{"formula": "Ge(100)-(2×1), with one H on each dimer atom", "case": "surface Ge atom (bonded to H and 2 Ge, and to F of the adsorbate; level with the adsorbate-free surface's top heavy atom; one of 2 alike) beside reacted ClF3 (split into ClF (on H) and 2 × F (on Ge)), coverage 0.78 per nm²", "xc": "HSE06 ΔSCF on r²SCAN+rVV10 geometries", "remark": "a 3p hole stands in for the 3d one; other products may be lower", "binding energy Eb of the germanium 3d5/2 level with respect to the vacuum level of the surface without adsorbates (calibrated to one measured line) [eV]": 34.78, "Ge 3d5/2 chemical shift referenced to the substrate's own Ge 3d5/2 line [eV]": 1.07}
{"formula": "amorphous In-Ga mixed oxide with a molar In-to-Ga ratio of 2:1", "case": "O atom (bonded to 3 In and 1 Ga; 3.21 Å from the defect) at an O vacancy (charge 0; the missing O was bonded to 2 In and 1 Ga; nearest metals Ga at 1.5 Å, In at 1.9 Å, In at 2.4 Å, In at 3.2 Å and Ga at 3.3 Å)", "xc": "r²SCAN", "remark": "not checked against measurements; a learned potential made the glass; with the core hole its sign may differ", "initial-state contribution to the O 1s binding energy shift from the average over O atoms in the defect-free film [eV]": 0.13, "ΔEB(O 1s, initial state) with respect to the same site in the defect-free cell [eV]": 0.01}